CN3V4 (P3m1), -1.5% uniaxial strain along [11-20]
functional: r²SCAN
electronic DOS in a window of about ±0.2 eV centered on the Fermi energy: 0.646 states/eV per atom
elastic strain energy: 0.823 meV per atom
applied uniaxial stress (σ > 0 for tension): -1.972 GPa

Mg3O4Zn (R-3m), at 6 GPa
functional: GGA-PBE
cell volume per atom: 9.6 Å³ per atom

MgLu4Pd2Zn (R-3m), +2.4% biaxial strain in the (0001) plane
functional: GGA-PBE
electronic DOS in a window of about ±0.2 eV centered on the Fermi energy: 0.562 states/eV per atom
elastic strain energy: 9.522 meV per atom
mean in-plane normal stress in the tension-positive convention: 2.850 GPa

C3NbTaV (C2/m), C2/m order with 67% unlike pairs
functional: PET-OMat-S (machine-learned potential)
cell volume per atom: 10.6 Å³ per atom

AgLa3S7Si (P6_3), -2.25% uniaxial strain along [0001], other dimensions held
functional: r²SCAN
mean distance to the closest neighbouring atom: 2.422 Å
shortest S nearest-neighbour distance: 2.088 Å
longest center-to-vertex distance in the S coordination polyhedron: 2.443 Å

MgO2Sn (P4mm)
functional: PBE+D3(BJ)
unit-cell parameter a: 3.865 Å
c-axis length: 4.578 Å
volumetric mass density: 4.249 g/cm^3
mean distance to the closest neighbouring atom: 2.055 Å

Co2Cd2N (Cmmm)
functional: GGA-PBE
remark: not the ground state
cell volume per atom: 14.0 Å³ per atom

TaNbRu5Pt (Pmm2), -3% biaxial strain in the (001) plane
functional: r²SCAN
electronic DOS in a window of about ±0.2 eV centered on the Fermi energy: 0.949 states/eV per atom

LiO2Ti (R-3m)
functional: DFT-LDA
electronic DOS in a window of about ±0.2 eV centered on the Fermi energy: 0.491 states/eV per atom
⟨vF⟩: 3.109 10⁵ m/s

Heusler Ag2LiSn (Fm-3m)
functional: PET-MAD-S 1.6 (machine-learned potential)
modulus of rigidity (Hill average): 22.37 GPa
Hill-averaged Young's modulus: 60.11 GPa
elastic stiffness constant C11: 73.35 GPa
elastic stiffness constant C12: 59.34 GPa
elastic stiffness constant C44: 46.12 GPa
Hill-averaged Poisson ratio: 0.344

BaCoNiO5Sr (Pmmm)
functional: GGA-PBE
electronic DOS in a window of about ±0.2 eV centered on the Fermi energy: 0.812 states/eV per atom
degree of spin polarisation around EF: -87.48 %
maximum local spin moment: 2.356 μB

InBAlN3 (P3m1)
functional: HSE06@PBE
calculated lowest direct band-gap energy E_dir: 1.405 eV